Calculated properties

## a-InGaZnO$_{4}$ cooled at a rate of 3 × 10¹² K/s, Zn atom (neighbours O at 1.92, 1.93 and 2.12 Å; H at 1.63 Å; nearest metal Ga at 3.03 Å; 1.63 Å from the defect) at interstitial H (charge -1; as H on metal; nearest metals Zn at 1.6 Å, In at 1.8 Å, In at 3.4 Å, In at 3.4 Å and Zn at 3.4 Å)
LAK ΔSCF on r2SCAN geometries results
remark: not checked against measurements; a learned potential made the glass; usually not the lowest form at this charge; includes a lasting rearrangement of the glass; without the cell's charged background, about 0.2 eV higher per unit of positive charge
core-level Zn 2p binding-energy shift (relative to its element's mean in the defect-free film): -0.25 eV